Calculated properties

According to HSE, Ca₂La₂MgTi₃O₁₂ in P1 has a theoretical VBM–CBM gap of 3.81 eV.
According to optB86b-vdW, PdTeSe in P3̄m1 has a mass density of 7.77 g/cc, an E_compound − E_competing phases of 25 meV per atom and a density of states at the Fermi energy of 0.47 per eV per atom.